Computed values

## TlCuPu2Se4 [Cmcm]
r2SCAN+rVV10 results
Cu–Se nearest-neighbor distance: 2.43 Å
Pu–Se nearest-neighbor distance: 2.86 Å
Tl–Se nearest-neighbor distance: 3.26 Å

## Fr2NaHgF6 [Fm-3m]
r2SCAN meta-GGA results
Hg–F nearest-neighbor distance: 2.20 Å
Na–F nearest-neighbor distance: 2.34 Å
Fr–F nearest-neighbor distance: 3.21 Å